Simulation summary

| compound | space group | case | functional | remark | result |
|---|---|---|---|---|---|
| a-InGaZnO4 model prepared by cooling at 270 K/ps | - | O atom (bonded to 2 In and 1 Zn; 3.97 Å from the defect) at an O vacancy (charge +2; the missing O was bonded to 2 In and 1 Zn; nearest metals Zn at 2.0 Å, In at 2.0 Å, In at 2.6 Å, Ga at 3.1 Å and Ga at 3.2 Å) | r2SCAN | such values missed their lab check; a learned potential made the glass | oxygen-17 quadrupolar coupling C_Q 3.28 MHz; quadrupolar asymmetry 0.04 |
| monoclinic HfO2 | P21/c | Cu on Hf's site, in its lowest form at each charge | HSE06 | not checked against measurements | charge-state -2 relaxation volume, Fermi level pinned to the valence band edge 2.9 Å3; trace of the relaxation volume tensor for q = -2, E_F at the CBM 2.8 Å3 |